Simulation summary

InScSSe (R3m) / HSEsol / calculated E<sub>g</sub>^dir: 1.940 eV